Calculated properties

r2SCAN+SOC run on tetragonal Pd4Pt5Rh [#123], (110) surface plane, 3.9 Å thick film (remark: doubtful: it includes the strain energy of another functional's geometry) finished: γ_surf = 2.0 J m⁻²
rVV10 run on hexagonal BrHIY [#186], sheet, 1 ML finished: theoretical minimum direct band gap = 3.337 eV
DFT (PBEsol) run on trigonal Cl6InNiRb [#149], (11-20) surface plane, 6.3 Å thick film finished: electron affinity = 5.6 eV
SCAN+rVV10 run on monoclinic Ag3Al2Zn3 [#12], (010) surface plane, 11.4 Å thick film (remark: doubtful: it includes the strain energy of another functional's geometry) finished: γ_surf = 1.1 J m⁻²
r2SCAN meta-GGA run on tetragonal B2PV5 [#140] finished: lattice parameter a = 5.706 Å, cell length c = 10.55 Å
DFT-LDA run on V3Al [Fm-3m], neutral V-on-Al antisite, 32-atom cell (remark: doubtful: the average over energy may be far from the value at the Fermi level itself, and can even change the other way) finished: DOS near EF (about ±0.4 eV) = 1.161 states/eV per atom
r2SCAN meta-GGA run on MnFeSn4 [I422], Re substituting for Mn, 1 in 4 finished: lattice parameter a = 6.670 Å, cell length c = 5.394 Å, average distance from the dopant site to its 10 nearest neighbors = 2.797 Å, change in average atomic volume = -0.505 %
DFT (PBEsol) run on rhombohedral Ba3NiO4 [#167], cesium-for-barium substitution, sublattice concentration 1/12 finished: ΔE_sub = 3.1 eV
rVV10 run on rhombohedral At2Cd [#166] (remark: without LO-TO splitting) finished: highest optical phonon frequency at Γ = 126 cm-1
PET-OMat-S (machine-learned potential) run on BaSr2Ga2Al3 [P63/mmc], Hg substituting for Ga, 1 in 8 finished: ΔE_sub = 0.1 eV
r2SCAN+D3(BJ) run on orthorhombic BaF8Mo2 [#71], (010) surface plane, 4.2 Å thick film (remark: not the ground state) finished: net spin moment = 0.5 μB/atom
HSE06 hybrid DFT run on tetragonal CoNa2O4Sr [#82] finished: average volume per atom = 14 Å3/atom